1. Tl2ZrF6 in P-3m1, (10-10) surface, 5.3 Å film: DFT (r2SCAN) surface energy 0.2 J/m²
2. Sc4ZrN5(010) slab in Immm, no. 71, 4.5 Å thick film: DFT (r2SCAN) surface energy 1.5 J/m²
3. Ba2CaB2S6 in C2/m, (100) surface, 5.0 Å film: DFT (r2SCAN) surface energy 0.5 J/m²
4. Sc3Hf2ZrN6(010) slab in C2/m, no. 12, 9.5 Å thick film: optB88-vdW (remark: doubtful: it includes the strain energy of another functional's geometry) surface energy 3.3 J/m²